With r²SCAN, we obtain for monoclinic Cu₂O₈Ti₃ in C2/m a mn* at 28° to the bc-plane normal of 3.0 m_e, an electron effective mass along b of 3.4 m_e and an effective electron mass at 28° to the c direction of 18 m_e.
Calculations on monoclinic CdCu₂Se₃SiTe in Cm with r²SCAN yield a me* (⊥ ab) of 0.12 m_e, an electron effective mass along b of 0.12 m_e and an electron effective mass me* along the a direction of 0.13 m_e.
Calculations on trigonal Cs₃ErO₈P₂ in P3̄m1 with r²SCAN yield an effective mass of electrons in the (001) plane of 0.52 m_e and an electron effective mass along c of 0.56 m_e.
Calculations on tetragonal EuGe₂N₄Sr in I4̄ with r²SCAN yield an effective mass of electrons in the (001) plane of 0.32 m_e and an electron effective mass along c of 0.30 m_e.